Relaxed structures from a DFT study of S at the coincidence interface of Ir(111) with N-terminated wurtzite AlN(000-1)

They can include metastable forms and reference structures, such as a clean host or a free molecule. Learned potentials proposed many of the starting structures, and made any amorphous part.

A periodic cell (Al36Ir69N36S), relaxed in r2SCAN with the first 30 atoms held:
142
Lattice="8.1561 4.7089 0 -8.1561 4.7089 0 0 0 23.4527" pbc="T T T"
N -0.908 1.564 20.079
N -3.626 3.134 20.088
N 1.811 3.134 20.088
N -3.626 6.273 20.079
N 1.811 6.273 20.079
N -0.908 7.843 20.088
N -6.345 4.703 20.174
N -0.908 4.703 20.174
N 4.53 4.703 20.174
Al -2.703 1.592 20.73
Al 2.735 1.592 20.73
Al 0.014 3.104 20.73
Al -2.753 4.704 20.73
Al 2.684 4.704 20.73
Al 8.121 4.704 20.73
Al 0.016 6.301 20.73
Al -2.704 7.813 20.73
Al 2.733 7.813 20.73
Ir -2.273 2.333 23.183
Ir 3.165 2.333 23.183
Ir 0.44 2.362 23.183
Ir -6.345 4.703 23.171
Ir -3.609 4.707 23.183
Ir -0.908 4.703 23.171
Ir 1.828 4.707 23.183
Ir 4.53 4.703 23.171
Ir 7.265 4.707 23.183
Ir 0.446 7.042 23.183
Ir -2.278 7.071 23.183
Ir 3.159 7.071 23.183
Ir -0.901 1.577 1.938
Ir 1.829 1.569 1.923
Ir -4.99 3.92 1.922
Ir -2.263 3.941 1.924
Ir 0.446 3.917 1.925
Ir 3.176 3.941 1.921
Ir 5.886 3.923 1.924
Ir -3.618 6.285 1.933
Ir -0.888 6.272 1.923
Ir 1.819 6.279 1.938
Ir 4.548 6.278 1.92
Ir 0.457 8.65 1.919
Ir 0.476 0.807 4.14
Ir -3.611 3.149 4.127
Ir -0.909 3.163 4.141
Ir 1.825 3.155 4.116
Ir 4.539 3.16 4.135
Ir -4.955 5.498 4.122
Ir -2.243 5.519 4.148
Ir 3.193 5.518 4.136
Ir 5.904 5.491 4.141
Ir -0.894 7.859 4.112
Ir 1.814 7.863 4.129
Ir 0.468 5.502 4.154
Ir -2.257 2.379 6.345
Ir 0.471 2.382 6.339
Ir 3.2 2.381 6.338
Ir -6.313 4.732 6.307
Ir 4.546 4.726 6.349
Ir 7.263 4.737 6.347
Ir 0.473 7.077 6.338
Ir -3.617 4.728 6.354
Ir -0.897 4.732 6.359
Ir 1.837 4.722 6.352
Ir -2.254 7.087 6.359
Ir 3.19 7.081 6.355
Ir 1.819 1.613 8.497
Ir 0.525 8.591 8.458
Ir -0.929 1.63 8.552
Ir -2.252 3.922 8.575
Ir 3.22 3.925 8.568
Ir -4.939 3.971 8.599
Ir 0.492 3.991 8.556
Ir 5.982 3.971 8.616
Ir -3.591 6.297 8.615
Ir -0.93 6.297 8.574
Ir 1.834 6.279 8.6
Ir 4.505 6.334 8.576
S 0.745 1.349 10.467
Ir -0.66 3.193 10.739
Ir -2.423 5.244 10.742
Ir 3.033 5.271 10.739
Ir -5.075 5.731 10.727
Ir 2.096 7.806 10.748
Ir 4.86 3.155 10.77
Ir 5.694 5.744 10.759
Ir 0.294 5.809 10.763
Ir -0.457 8.818 10.789
N -2.735 4.694 12.742
N 2.7 4.699 12.738
N 2.653 7.797 12.749
N -0.073 3.08 12.761
N -5.463 6.182 12.762
N -0.012 6.178 12.8
N 5.414 6.22 12.752
N -2.812 7.787 12.811
N -0.085 9.309 12.837
Al -3.659 3.107 13.205
Al 1.784 3.094 13.196
Al -0.942 1.501 13.31
Al -6.41 4.643 13.292
Al -0.941 4.643 13.305
Al 4.489 4.666 13.302
Al -3.68 6.216 13.325
Al 1.781 6.227 13.326
Al -0.973 7.737 13.3
N -3.655 3.102 15.134
N 1.786 3.101 15.13
N -0.934 1.522 15.201
N -6.386 4.665 15.185
N -0.939 4.659 15.198
N 4.501 4.673 15.194
N -3.662 6.229 15.214
N 1.785 6.238 15.213
N -0.953 7.776 15.203
Al -0.021 3.099 15.745
Al -5.482 6.237 15.745
Al 5.402 6.245 15.749
Al 2.695 7.818 15.749
Al -2.745 4.661 15.757
Al 2.694 4.663 15.752
Al -0.034 6.223 15.771
Al -2.758 7.809 15.766
Al -0.036 9.358 15.752
N -0.014 3.118 17.642
N -2.729 4.677 17.649
N 2.708 4.677 17.646
N -5.467 6.248 17.642
N 5.412 6.252 17.644
N 2.703 7.832 17.644
N -0.013 9.385 17.647
N -0.022 6.242 17.66
N -2.744 7.831 17.656
Al -0.921 1.544 18.197
Al -3.641 3.116 18.213
Al 1.796 3.114 18.212
Al -6.362 4.685 18.236
Al -0.922 4.679 18.239
Al 4.514 4.687 18.238
Al -3.646 6.253 18.199
Al 1.799 6.254 18.2
Al -0.925 7.821 18.21

A periodic cell (Al36Ir69N36S), relaxed in r2SCAN with the first 30 atoms held:
142
Lattice="8.1561 4.7089 0 -8.1561 4.7089 0 0 0 23.4527" pbc="T T T"
N -0.908 1.564 20.079
N -3.626 3.134 20.088
N 1.811 3.134 20.088
N -3.626 6.273 20.079
N 1.811 6.273 20.079
N -0.908 7.843 20.088
N -6.345 4.703 20.174
N -0.908 4.703 20.174
N 4.53 4.703 20.174
Al -2.703 1.592 20.73
Al 2.735 1.592 20.73
Al 0.014 3.104 20.73
Al -2.753 4.704 20.73
Al 2.684 4.704 20.73
Al 8.121 4.704 20.73
Al 0.016 6.301 20.73
Al -2.704 7.813 20.73
Al 2.733 7.813 20.73
Ir -2.273 2.333 23.183
Ir 3.165 2.333 23.183
Ir 0.44 2.362 23.183
Ir -6.345 4.703 23.171
Ir -3.609 4.707 23.183
Ir -0.908 4.703 23.171
Ir 1.828 4.707 23.183
Ir 4.53 4.703 23.171
Ir 7.265 4.707 23.183
Ir 0.446 7.042 23.183
Ir -2.278 7.071 23.183
Ir 3.159 7.071 23.183
Ir -0.91 1.564 1.94
Ir 1.822 1.557 1.927
Ir -4.996 3.909 1.924
Ir -2.272 3.931 1.925
Ir 0.439 3.91 1.926
Ir 3.168 3.932 1.927
Ir 5.877 3.911 1.925
Ir -3.627 6.271 1.94
Ir -0.897 6.266 1.925
Ir 1.811 6.273 1.94
Ir 4.541 6.269 1.925
Ir 0.45 8.64 1.925
Ir 0.465 0.787 4.147
Ir -3.626 3.134 4.127
Ir 1.812 3.134 4.118
Ir 4.517 3.143 4.147
Ir -2.264 5.502 4.135
Ir 0.452 5.473 4.146
Ir 5.9 5.479 4.135
Ir -0.907 7.843 4.121
Ir 1.798 7.839 4.134
Ir -0.921 3.14 4.151
Ir -4.982 5.474 4.151
Ir 3.182 5.498 4.151
Ir 0.449 2.345 6.345
Ir 3.177 2.347 6.345
Ir -6.344 4.689 6.346
Ir -0.919 4.71 6.346
Ir 1.809 4.711 6.346
Ir 4.542 4.71 6.346
Ir -2.27 2.349 6.362
Ir -3.623 4.7 6.361
Ir 7.247 4.704 6.352
Ir -2.265 7.056 6.353
Ir 0.454 7.06 6.353
Ir 3.173 7.061 6.362
Ir 1.762 1.528 8.539
Ir 3.229 3.892 8.538
Ir 0.448 3.982 8.538
Ir -0.934 1.547 8.618
Ir -4.951 3.944 8.593
Ir -2.261 3.877 8.594
Ir 5.929 3.942 8.576
Ir -3.594 6.256 8.618
Ir -0.945 6.297 8.578
Ir 1.814 6.308 8.618
Ir 4.494 6.289 8.592
Ir 0.452 8.583 8.577
S 1.813 3.133 10.299
Ir 0.286 0.492 10.736
Ir 4.862 3.133 10.735
Ir -2.409 5.245 10.745
Ir 5.751 5.734 10.745
Ir 0.288 5.775 10.736
Ir 2.095 7.842 10.744
Ir -0.623 3.115 10.752
Ir 3.013 5.252 10.753
Ir -5.11 5.741 10.753
N 0.008 0.022 12.745
N 5.41 3.127 12.744
N -2.702 4.73 12.74
N 5.452 6.245 12.739
N 0.019 6.253 12.744
N 2.687 7.844 12.739
N -0.039 3.127 12.79
N 2.731 4.741 12.79
N -5.411 6.242 12.79
Al -3.625 3.134 13.19
Al 1.812 3.134 13.243
Al -0.907 7.843 13.197
Al -0.912 1.562 13.316
Al -6.345 4.704 13.289
Al -0.905 4.704 13.288
Al 4.531 4.702 13.288
Al -3.62 6.269 13.316
Al 1.813 6.279 13.316
N -3.626 3.134 15.125
N -0.907 7.843 15.131
N -0.91 1.56 15.205
N 1.812 3.134 15.155
N -6.348 4.701 15.185
N -0.907 4.708 15.184
N 4.534 4.702 15.184
N -3.62 6.273 15.205
N 1.809 6.278 15.205
Al -5.432 3.142 15.745
Al 0 3.14 15.746
Al -2.716 4.694 15.745
Al 2.723 4.7 15.746
Al -5.443 6.27 15.746
Al -0.01 6.277 15.747
Al 5.427 6.274 15.745
Al -2.711 7.849 15.747
Al 0 9.402 15.747
N -5.436 3.143 17.642
N -0.001 3.142 17.642
N 5.439 3.142 17.643
N -2.713 4.697 17.641
N 2.725 4.699 17.642
N -5.445 6.269 17.643
N -0.01 6.271 17.643
N 5.427 6.271 17.642
N 0.005 9.406 17.643
Al -0.908 1.564 18.195
Al -3.626 3.134 18.212
Al 1.811 3.134 18.208
Al -6.345 4.703 18.234
Al -0.908 4.703 18.234
Al 4.53 4.704 18.234
Al -3.625 6.273 18.195
Al 1.812 6.274 18.195
Al -0.907 7.843 18.212

A periodic cell (Al36Ir69N36S), relaxed in r2SCAN with the first 30 atoms held:
142
Lattice="8.1561 4.7089 0 -8.1561 4.7089 0 0 0 23.4527" pbc="T T T"
N -0.908 1.564 20.079
N -3.626 3.134 20.088
N 1.811 3.134 20.088
N -3.626 6.273 20.079
N 1.811 6.273 20.079
N -0.908 7.843 20.088
N -6.345 4.703 20.174
N -0.908 4.703 20.174
N 4.53 4.703 20.174
Al -2.703 1.592 20.73
Al 2.735 1.592 20.73
Al 0.014 3.104 20.73
Al -2.753 4.704 20.73
Al 2.684 4.704 20.73
Al 8.121 4.704 20.73
Al 0.016 6.301 20.73
Al -2.704 7.813 20.73
Al 2.733 7.813 20.73
Ir -2.273 2.333 23.183
Ir 3.165 2.333 23.183
Ir 0.44 2.362 23.183
Ir -6.345 4.703 23.171
Ir -3.609 4.707 23.183
Ir -0.908 4.703 23.171
Ir 1.828 4.707 23.183
Ir 4.53 4.703 23.171
Ir 7.265 4.707 23.183
Ir 0.446 7.042 23.183
Ir -2.278 7.071 23.183
Ir 3.159 7.071 23.183
Ir -0.908 1.565 1.941
Ir 1.822 1.558 1.927
Ir -4.997 3.91 1.923
Ir -2.271 3.93 1.925
Ir 0.438 3.908 1.927
Ir 3.169 3.93 1.927
Ir 5.879 3.911 1.926
Ir -3.626 6.272 1.941
Ir -0.897 6.265 1.926
Ir 1.812 6.272 1.939
Ir 4.543 6.267 1.925
Ir 0.449 8.641 1.925
Ir 0.464 0.785 4.147
Ir -3.627 3.134 4.123
Ir 1.812 3.135 4.119
Ir 4.519 3.141 4.147
Ir -4.982 5.474 4.147
Ir -2.257 5.499 4.144
Ir 0.453 5.477 4.15
Ir 3.18 5.495 4.149
Ir 5.892 5.473 4.146
Ir -0.906 7.842 4.122
Ir 1.799 7.834 4.127
Ir -0.918 3.139 4.152
Ir 0.453 2.345 6.349
Ir -6.338 4.691 6.341
Ir -2.267 2.357 6.355
Ir 3.177 2.354 6.353
Ir -3.628 4.706 6.353
Ir -0.914 4.708 6.353
Ir 1.807 4.709 6.357
Ir 4.535 4.707 6.35
Ir 7.249 4.71 6.361
Ir -2.262 7.058 6.354
Ir 0.458 7.069 6.354
Ir 3.175 7.063 6.353
Ir 1.791 1.57 8.519
Ir -0.957 1.56 8.585
Ir -4.954 3.937 8.585
Ir -2.274 3.9 8.579
Ir 3.226 3.929 8.551
Ir 5.93 3.937 8.584
Ir 0.458 3.992 8.559
Ir -3.585 6.285 8.613
Ir -0.932 6.296 8.589
Ir 1.824 6.292 8.621
Ir 4.501 6.302 8.588
Ir 0.457 8.578 8.576
S 1.462 2.577 10.5
Ir 0.305 0.563 10.744
Ir 4.819 3.154 10.729
Ir -2.394 5.267 10.734
Ir 3.04 5.261 10.737
Ir 5.738 5.706 10.738
Ir 0.319 5.767 10.738
Ir 2.075 7.831 10.73
Ir -0.752 3.158 10.754
Ir -5.029 5.639 10.75
N 5.405 3.126 12.733
N -2.699 4.731 12.738
N 2.728 4.731 12.746
N 5.448 6.241 12.737
N 0.018 6.252 12.74
N 2.68 7.834 12.735
N 0.007 0.03 12.751
N -0.067 3.136 12.805
N -5.394 6.219 12.799
Al -3.628 3.134 13.184
Al 1.811 3.126 13.22
Al -0.909 7.846 13.191
Al -0.922 1.563 13.325
Al -6.346 4.693 13.297
Al -0.91 4.713 13.302
Al 4.526 4.698 13.282
Al -3.614 6.267 13.32
Al 1.811 6.27 13.307
N -3.627 3.134 15.122
N 1.81 3.131 15.14
N -0.908 7.844 15.125
N -0.915 1.559 15.211
N -6.349 4.696 15.189
N -0.91 4.712 15.194
N 4.528 4.7 15.178
N -3.617 6.273 15.208
N 1.81 6.271 15.197
Al -5.432 3.137 15.744
Al -0.001 3.14 15.742
Al -2.718 4.694 15.749
Al 2.719 4.694 15.745
Al -5.443 6.269 15.74
Al -0.01 6.279 15.747
Al 5.422 6.274 15.745
Al -2.712 7.849 15.746
Al -0.002 9.402 15.748
N -5.436 3.14 17.64
N -0.001 3.142 17.64
N 5.438 3.143 17.642
N -2.715 4.695 17.644
N 2.724 4.697 17.64
N -5.446 6.269 17.639
N -0.009 6.272 17.643
N 5.424 6.27 17.641
N 0.004 9.405 17.643
Al -0.909 1.564 18.194
Al -3.627 3.133 18.212
Al 1.81 3.132 18.208
Al -6.345 4.702 18.232
Al -0.908 4.703 18.233
Al 4.529 4.703 18.235
Al -3.626 6.273 18.194
Al 1.811 6.272 18.196
Al -0.908 7.843 18.213

A periodic cell (Al36Ir68N36S), relaxed in r2SCAN with the first 30 atoms held:
141
Lattice="8.1561 4.7089 0 -8.1561 4.7089 0 0 0 23.4527" pbc="T T T"
N -0.908 1.564 20.079
N -3.626 3.134 20.088
N 1.811 3.134 20.088
N -3.626 6.273 20.079
N 1.811 6.273 20.079
N -0.908 7.843 20.088
N -6.345 4.703 20.174
N -0.908 4.703 20.174
N 4.53 4.703 20.174
Al -2.703 1.592 20.73
Al 2.735 1.592 20.73
Al 0.014 3.104 20.73
Al -2.753 4.704 20.73
Al 2.684 4.704 20.73
Al 8.121 4.704 20.73
Al 0.016 6.301 20.73
Al -2.704 7.813 20.73
Al 2.733 7.813 20.73
Ir -2.273 2.333 23.183
Ir 3.165 2.333 23.183
Ir 0.44 2.362 23.183
Ir -6.345 4.703 23.171
Ir -3.609 4.707 23.183
Ir -0.908 4.703 23.171
Ir 1.828 4.707 23.183
Ir 4.53 4.703 23.171
Ir 7.265 4.707 23.183
Ir 0.446 7.042 23.183
Ir -2.278 7.071 23.183
Ir 3.159 7.071 23.183
Ir -0.916 1.559 1.942
Ir 1.813 1.556 1.931
Ir -5.006 3.91 1.926
Ir -2.275 3.928 1.927
Ir 0.433 3.909 1.928
Ir 3.16 3.927 1.927
Ir 5.873 3.907 1.926
Ir -3.635 6.27 1.942
Ir -0.904 6.264 1.927
Ir 1.803 6.271 1.94
Ir 4.531 6.262 1.935
Ir 0.442 8.637 1.93
Ir -3.64 3.127 4.119
Ir 1.799 3.128 4.125
Ir -2.269 5.492 4.142
Ir 0.443 5.467 4.144
Ir 5.88 5.467 4.148
Ir -0.92 7.845 4.133
Ir 0.452 0.789 4.156
Ir -0.932 3.132 4.154
Ir 4.499 3.137 4.15
Ir -4.996 5.467 4.156
Ir 3.164 5.49 4.157
Ir 1.785 7.844 4.152
Ir -0.926 4.699 6.35
Ir -2.288 7.043 6.346
Ir -2.286 2.343 6.354
Ir 0.429 2.348 6.392
Ir 3.143 2.348 6.359
Ir -6.366 4.691 6.366
Ir -3.654 4.699 6.351
Ir 1.788 4.696 6.363
Ir 4.51 4.692 6.363
Ir 7.229 4.69 6.351
Ir 0.432 7.04 6.359
Ir 3.156 7.047 6.358
Ir -2.315 3.892 8.513
Ir -0.945 1.512 8.593
Ir 1.747 1.561 8.614
Ir -4.984 3.927 8.581
Ir 0.418 3.89 8.629
Ir 3.14 3.882 8.589
Ir 5.889 3.911 8.57
Ir -3.664 6.268 8.599
Ir -0.97 6.283 8.566
Ir 1.82 6.278 8.603
Ir 4.497 6.268 8.593
Ir 0.428 8.575 8.585
Ir 0.323 0.51 10.705
Ir 4.8 3.126 10.723
S -0.598 3.73 10.688
Ir -2.429 5.271 10.717
Ir 3.04 5.271 10.728
Ir 5.764 5.612 10.711
Ir -5.116 5.706 10.735
Ir 0.328 5.838 10.738
Ir 2.086 7.836 10.739
N 0.035 0.047 12.713
N -2.647 1.556 12.669
N -5.441 3.144 12.731
N 5.425 3.144 12.727
N -2.659 4.749 12.74
N 2.77 4.762 12.729
N -5.386 6.258 12.731
N 0.041 6.279 12.762
N 0.033 3.181 12.86
Al -3.591 3.146 13.163
Al 1.859 3.158 13.205
Al -0.886 7.871 13.186
Al -0.862 1.609 13.278
Al -6.321 4.719 13.27
Al -0.867 4.731 13.342
Al 4.568 4.729 13.27
Al -3.593 6.282 13.301
Al 1.838 6.29 13.308
N -3.599 3.144 15.106
N 1.861 3.149 15.142
N -0.888 7.862 15.121
N -0.887 1.574 15.181
N -6.324 4.717 15.167
N -0.89 4.732 15.216
N 4.559 4.724 15.164
N -3.602 6.285 15.191
N 1.835 6.286 15.196
Al -2.701 1.581 15.735
Al -5.408 3.153 15.731
Al 0.035 3.152 15.716
Al 5.462 3.154 15.735
Al -8.136 4.712 15.734
Al -2.702 4.707 15.745
Al 2.751 4.712 15.744
Al -5.421 6.285 15.742
Al 0.013 6.301 15.749
N -2.714 1.57 17.634
N 0.016 3.148 17.628
N -5.422 3.151 17.631
N 5.449 3.151 17.634
N -8.138 4.707 17.634
N -2.705 4.704 17.64
N 2.741 4.708 17.641
N -5.433 6.275 17.639
N 0.005 6.284 17.643
Al -0.893 1.574 18.191
Al -3.615 3.14 18.21
Al 1.823 3.14 18.205
Al -6.333 4.71 18.23
Al -0.894 4.709 18.224
Al 4.544 4.712 18.232
Al -3.615 6.28 18.195
Al 1.825 6.282 18.194
Al -0.897 7.853 18.209

A periodic cell (Al36Ir68N36S), relaxed in r2SCAN with the first 30 atoms held:
141
Lattice="8.1561 4.7089 0 -8.1561 4.7089 0 0 0 23.4527" pbc="T T T"
N -0.908 1.564 20.079
N -3.626 3.134 20.088
N 1.811 3.134 20.088
N -3.626 6.273 20.079
N 1.811 6.273 20.079
N -0.908 7.843 20.088
N -6.345 4.703 20.174
N -0.908 4.703 20.174
N 4.53 4.703 20.174
Al -2.703 1.592 20.73
Al 2.735 1.592 20.73
Al 0.014 3.104 20.73
Al -2.753 4.704 20.73
Al 2.684 4.704 20.73
Al 8.121 4.704 20.73
Al 0.016 6.301 20.73
Al -2.704 7.813 20.73
Al 2.733 7.813 20.73
Ir -2.273 2.333 23.183
Ir 3.165 2.333 23.183
Ir 0.44 2.362 23.183
Ir -6.345 4.703 23.171
Ir -3.609 4.707 23.183
Ir -0.908 4.703 23.171
Ir 1.828 4.707 23.183
Ir 4.53 4.703 23.171
Ir 7.265 4.707 23.183
Ir 0.446 7.042 23.183
Ir -2.278 7.071 23.183
Ir 3.159 7.071 23.183
Ir 1.82 1.561 1.927
Ir -4.997 3.92 1.943
Ir -2.273 3.936 1.926
Ir 0.437 3.912 1.929
Ir 3.169 3.933 1.931
Ir 5.877 3.912 1.923
Ir -3.629 6.277 1.938
Ir -0.895 6.267 1.94
Ir 1.81 6.276 1.941
Ir 4.537 6.268 1.928
Ir 0.448 8.644 1.927
Ir -0.917 1.564 1.951
Ir -3.625 3.129 4.126
Ir 1.812 3.14 4.121
Ir 5.893 5.48 4.147
Ir 1.793 7.845 4.149
Ir -0.914 7.854 4.125
Ir 0.465 0.794 4.154
Ir -0.918 3.151 4.152
Ir 4.514 3.152 4.154
Ir -4.984 5.484 4.158
Ir -2.263 5.503 4.153
Ir 0.453 5.479 4.155
Ir 3.179 5.499 4.158
Ir -2.268 2.351 6.353
Ir 0.463 2.364 6.359
Ir 3.173 2.38 6.359
Ir -6.345 4.709 6.374
Ir -3.639 4.702 6.35
Ir -0.913 4.718 6.361
Ir 1.822 4.709 6.382
Ir 4.507 4.704 6.4
Ir 7.239 4.715 6.356
Ir 3.169 7.049 6.365
Ir -2.286 7.077 6.373
Ir 0.441 7.067 6.352
Ir 1.815 1.646 8.534
Ir -0.919 1.576 8.603
Ir -4.963 3.93 8.569
Ir -2.285 3.881 8.586
Ir 0.426 3.985 8.552
Ir 5.9 3.973 8.581
Ir -3.597 6.219 8.571
Ir 4.469 6.246 8.591
Ir -0.948 6.313 8.58
Ir 1.784 6.29 8.589
Ir 0.457 8.611 8.591
S 2.676 3.162 10.088
Ir 3.037 5.294 10.647
Ir 0.283 0.521 10.73
Ir -0.651 3.123 10.723
Ir 4.831 3.076 10.701
Ir -2.375 5.248 10.735
Ir 0.305 5.715 10.702
Ir 5.77 5.72 10.708
Ir 2.082 7.847 10.714
Ir -5.134 5.656 10.76
N -0.021 3.111 12.719
N -8.138 4.715 12.731
N -2.692 4.715 12.728
N 2.743 4.72 12.737
N 0.034 6.231 12.715
N 5.463 6.227 12.714
N -2.736 7.821 12.728
N 2.695 7.82 12.713
N -5.406 6.208 12.785
Al -3.618 3.116 13.171
Al 1.827 3.118 13.191
Al -0.896 7.822 13.179
Al -0.902 1.548 13.292
Al -6.34 4.677 13.287
Al -0.891 4.687 13.268
Al 4.535 4.686 13.264
Al 1.83 6.248 13.285
Al -3.61 6.252 13.306
N -3.62 3.121 15.11
N 1.817 3.12 15.122
N -0.9 7.829 15.115
N -0.901 1.552 15.183
N -6.342 4.683 15.179
N -0.897 4.691 15.164
N 4.539 4.69 15.166
N -3.613 6.26 15.195
N 1.817 6.263 15.182
Al 0.012 3.127 15.734
Al -2.708 4.681 15.732
Al 2.727 4.685 15.728
Al -5.439 6.26 15.73
Al 0 6.264 15.732
Al 5.433 6.263 15.73
Al -2.706 7.838 15.734
Al 2.73 7.833 15.735
Al 0.005 9.39 15.735
N 0.004 3.135 17.633
N -2.708 4.689 17.633
N 2.728 4.691 17.631
N -5.443 6.263 17.633
N -0.005 6.263 17.633
N 5.432 6.264 17.631
N -2.714 7.845 17.634
N 2.724 7.843 17.634
N 0.007 9.4 17.635
Al -0.905 1.558 18.192
Al -3.622 3.127 18.207
Al 1.815 3.127 18.205
Al -6.341 4.697 18.227
Al -0.904 4.697 18.229
Al 4.533 4.697 18.227
Al -3.622 6.267 18.189
Al 1.815 6.266 18.191
Al -0.905 7.836 18.207

A periodic cell (Al36Ir69N36S), relaxed in r2SCAN with the first 30 atoms held:
142
Lattice="8.1561 4.7089 0 -8.1561 4.7089 0 0 0 23.4527" pbc="T T T"
N -0.908 1.564 20.079
N -3.626 3.134 20.088
N 1.811 3.134 20.088
N -3.626 6.273 20.079
N 1.811 6.273 20.079
N -0.908 7.843 20.088
N -6.345 4.703 20.174
N -0.908 4.703 20.174
N 4.53 4.703 20.174
Al -2.703 1.592 20.73
Al 2.735 1.592 20.73
Al 0.014 3.104 20.73
Al -2.753 4.704 20.73
Al 2.684 4.704 20.73
Al 8.121 4.704 20.73
Al 0.016 6.301 20.73
Al -2.704 7.813 20.73
Al 2.733 7.813 20.73
Ir -2.273 2.333 23.183
Ir 3.165 2.333 23.183
Ir 0.44 2.362 23.183
Ir -6.345 4.703 23.171
Ir -3.609 4.707 23.183
Ir -0.908 4.703 23.171
Ir 1.828 4.707 23.183
Ir 4.53 4.703 23.171
Ir 7.265 4.707 23.183
Ir 0.446 7.042 23.183
Ir -2.278 7.071 23.183
Ir 3.159 7.071 23.183
Ir 1.826 1.545 1.92
Ir -0.909 1.552 1.938
Ir -4.992 3.897 1.923
Ir -2.268 3.921 1.926
Ir 0.44 3.9 1.922
Ir 3.174 3.916 1.924
Ir 5.883 3.897 1.92
Ir -3.621 6.258 1.937
Ir -0.892 6.255 1.924
Ir 1.815 6.257 1.933
Ir 4.544 6.254 1.921
Ir 0.453 8.627 1.923
Ir 0.467 0.765 4.129
Ir -3.615 3.108 4.116
Ir 1.82 3.111 4.112
Ir 4.525 3.118 4.142
Ir -4.973 5.45 4.14
Ir -2.243 5.473 4.141
Ir 0.466 5.45 4.149
Ir 3.187 5.465 4.135
Ir 5.903 5.451 4.135
Ir -0.901 7.818 4.127
Ir 1.804 7.81 4.123
Ir -0.904 3.112 4.154
Ir 0.457 2.32 6.337
Ir 3.193 2.317 6.347
Ir -6.335 4.66 6.308
Ir -3.607 4.669 6.338
Ir 4.541 4.675 6.349
Ir -2.245 7.033 6.344
Ir 3.185 7.014 6.34
Ir -2.264 2.315 6.351
Ir -0.888 4.677 6.359
Ir 1.83 4.678 6.359
Ir 7.261 4.674 6.354
Ir 0.469 7.035 6.356
Ir 1.743 1.518 8.458
Ir -4.946 3.887 8.496
Ir -0.911 1.541 8.6
Ir -2.225 3.845 8.557
Ir 3.17 3.81 8.616
Ir 0.483 3.925 8.572
Ir 5.954 3.909 8.573
Ir 1.817 6.229 8.615
Ir 4.514 6.224 8.568
Ir -3.556 6.259 8.553
Ir -0.911 6.257 8.575
Ir 0.473 8.559 8.601
S -4.636 4.943 10.468
Ir 0.278 0.546 10.749
Ir -2.337 5.238 10.739
Ir 0.319 5.744 10.743
Ir 5.772 5.711 10.74
Ir 2.067 7.796 10.727
Ir 2.433 2.25 10.788
Ir -0.549 3.107 10.762
Ir 4.851 3.17 10.758
Ir 3.026 5.188 10.769
N -2.713 1.578 12.737
N 0 6.289 12.742
N -0.007 0.07 12.751
N 2.672 1.685 12.837
N -5.503 3.199 12.762
N -0.076 3.189 12.8
N 5.403 3.177 12.751
N -2.729 4.79 12.763
N 2.718 4.809 12.811
Al -3.645 3.175 13.196
Al -0.913 7.882 13.206
Al -0.93 1.611 13.326
Al 1.755 3.241 13.3
Al -6.363 4.788 13.293
Al -0.941 4.761 13.305
Al 4.519 4.755 13.302
Al -3.662 6.332 13.31
Al 1.791 6.347 13.325
N -3.641 3.17 15.13
N -0.919 7.882 15.134
N -0.923 1.603 15.213
N 1.777 3.205 15.203
N 4.519 4.741 15.194
N -6.357 4.756 15.185
N -0.929 4.751 15.198
N -3.648 6.316 15.201
N 1.792 6.324 15.214
Al -0.011 0.025 15.749
Al -5.447 3.187 15.745
Al 5.43 3.176 15.749
Al -2.739 4.736 15.745
Al -2.742 1.603 15.752
Al 2.689 1.62 15.752
Al -0.027 3.186 15.771
Al 2.708 4.752 15.766
Al -0.024 6.314 15.757
N -0.002 0.011 17.644
N -2.737 1.585 17.646
N 2.7 1.587 17.647
N -5.445 3.17 17.642
N 5.43 3.164 17.644
N -2.726 4.721 17.642
N -0.018 6.293 17.649
N -0.017 3.166 17.659
N 2.72 4.729 17.656
Al -0.917 1.583 18.2
Al -3.635 3.155 18.212
Al 1.801 3.159 18.21
Al -6.352 4.727 18.236
Al -0.921 4.726 18.239
Al 4.524 4.725 18.238
Al -3.636 6.294 18.197
Al 1.804 6.299 18.199
Al -0.915 7.864 18.213
